At the rev-vdW-DF2 level, Ni(EtCp)2 adsorbed on Ni/Si-terminated NiSi(010) (axes b < a < c) shows a zero-point energy change on adsorption (ΔZPE) of 0.03 eV, a net atoms-in-molecules (AIM) charge of the adsorbate of -1.00 e, a Δφ on adsorption at 1.73 nm² per adsorbate of -0.61 eV and a highest harmonic vibrational frequency of the adsorbate of 3152 cm-1.

According to r2SCAN meta-GGA, polar orthorhombic (Pca21) HfO2 with Sc on 6.25% of the cation sites and compensating vacancies on 1.56% of the O sites ((001) film at +2% biaxial strain, one quasi-random Hf30Sc2O63 cell, uniform polarization reversal with oxygen crossing the cation planes, through Pbcm) (remark: not checked against measurements) has an energy barrier for polarization reversal of 185.5 meV per formula unit, an energy difference between the reversed and initial states at fixed dopant positions of 2.3 meV per formula unit and a spontaneous polarisation along c, taken as half the switched charge of 71.7 μC/cm².